{"compound": "rhombohedral C7 Cr3 Ta4", "space_group": "R3", "system": "++− spin pattern", "method": "DFT (LDA)", "remark": "doubtful", "magnetic moment per atom [μB per atom]": 0.00}
{"compound": "tetragonal Co1 Cu6 Pt1", "space_group": "P4/mmm", "system": "biaxial ε∥ = +1.6%, (001) plane", "method": "DFT (LDA)", "magnetic moment per atom [μB per atom]": 0.17}
{"compound": "cubic Ge1 Ni2 O4", "space_group": "Fd-3m", "system": "at 5 gigapascals", "method": "TASK", "magnetic moment per atom [μB per atom]": 0.57}
{"compound": "Mn4GaGe3", "space_group": "R3", "method": "DFT-r2SCAN", "magnetic moment per atom [μB per atom]": 1.17}
{"compound": "trigonal Fe3 Mn8 Nb1", "space_group": "P3m1", "system": "keeping the NbMn8Ru3 lattice", "method": "DFT-PBEsol", "remark": "doubtful", "magnetic moment per atom [μB per atom]": 0.29}
{"compound": "orthorhombic Fe3 Ni6 Pd1 Pt2", "space_group": "Pmm2", "system": "at 10 gigapascals", "method": "DFT-r2SCAN", "magnetic moment per atom [μB per atom]": 1.25}
{"compound": "orthorhombic Cr1 O8 Sn2 Ta1", "space_group": "Immm", "method": "r2SCAN+rVV10", "magnetic moment per atom [μB per atom]": 0.25}
{"compound": "monoclinic Cr2 O8 Ti3", "space_group": "C2/m", "method": "DFT-PBEsol", "magnetic moment per atom [μB per atom]": 0.44}
{"compound": "KOsF6", "space_group": "R-3", "method": "SOGGA", "magnetic moment per atom [μB per atom]": 0.38}
{"compound": "MnPtNiGa", "space_group": "F-43m", "method": "DFT-PBEsol", "magnetic moment per atom [μB per atom]": 1.02}
{"compound": "monoclinic C14H20CuF12N2O2", "space_group": "P2/c", "system": "at 1.5 gigapascals", "method": "HSE06+D3", "magnetic moment per atom [μB per atom]": 0.02}
{"compound": "monoclinic Fe2 Ir1", "space_group": "C2/m", "method": "DFT-r2SCAN", "magnetic moment per atom [μB per atom]": 2.16}
{"compound": "HfTiVSe6", "space_group": "Cm", "system": "+3% uniaxial strain along [010]", "method": "BEEF-vdW", "magnetic moment per atom [μB per atom]": 0.13}
{"compound": "rhombohedral C2 N3 Si2 V3", "space_group": "R3m", "method": "DFT-r2SCAN", "remark": "doubtful", "magnetic moment per atom [μB per atom]": 0.27}
{"compound": "hexagonal Ge6 Ni6 U1", "space_group": "P6/mmm", "method": "HSE12", "magnetic moment per atom [μB per atom]": 0.41}
{"compound": "trigonal Cs1 F6 Mn1 V1", "space_group": "P312", "method": "DFT-PBEsol", "magnetic moment per atom [μB per atom]": 0.78}
{"compound": "cubic Re2 V1", "space_group": "Fd-3m", "method": "DFT-PBEsol", "magnetic moment per atom [μB per atom]": 0.35}
{"compound": "LaTiAl2O6", "space_group": "P-3m1", "method": "DFT-r2SCAN", "magnetic moment per atom [μB per atom]": 0.10}
{"compound": "orthorhombic Fe6 Ta1 Ti5", "space_group": "Immm", "method": "DFT-r2SCAN", "magnetic moment per atom [μB per atom]": 0.07}
{"compound": "rhombohedral Cr2Se3", "system": "biaxial ε∥ = -2%, (0001) plane", "method": "optB86b-vdW", "magnetic moment per atom [μB per atom]": 1.20}
{"compound": "BaCo2Si", "space_group": "P63/mmc", "method": "HISS", "magnetic moment per atom [μB per atom]": 0.97}
{"compound": "Fe2P2O7", "space_group": "C2/m", "system": "-0.5% uniaxial strain along [010]", "method": "DFT-HSE06", "magnetic moment per atom [μB per atom]": 0.73}
{"compound": "trigonal Ag3 Au3 Co1 In5", "space_group": "P3m1", "method": "DFT-HSE06", "magnetic moment per atom [μB per atom]": 0.22}
{"compound": "Co5Ni2Si2Ge2", "space_group": "P3m1", "method": "DFT-PBEsol", "magnetic moment per atom [μB per atom]": 0.03}